Task: estimate the HSE06 result for P on Si's site next to interstitial H in 3C-SiC [F-43m] (3C polytype, charge +1, spin 1/2, about C3v symmetry, nucleus: C with 4 Si at 1.87 to 1.90 Å, 3.56 Å from the atom with the most spin, mean of 3 alike) (remark: this charge is never the stable one).
Answer: isotropic ¹³C hyperfine coupling a 7.32 MHz, axial ¹³C hyperfine coupling b (A∥ = a + 2b) 0.22 MHz, net spin on the atom (in its Voronoi cell) 0.001 electrons and net s spin on the atom (in its PAW sphere) 0.001 electrons

Q: What does PBEsol on HSE06 geometries give for a S_C center in cubic diamond (carbon) (charge +1, spin 1/2, about C3v symmetry, nucleus: C with 4 C at 1.53 to 1.56 Å, 2.45 Å from the atom with the most spin, mean of 3 alike)?
A: The isotropic ¹³C hyperfine coupling a is 40.5 MHz, the axial ¹³C hyperfine coupling b (A∥ = a + 2b) is 0.99 MHz and the net spin on the atom (in its Voronoi cell) is 0.027 electrons.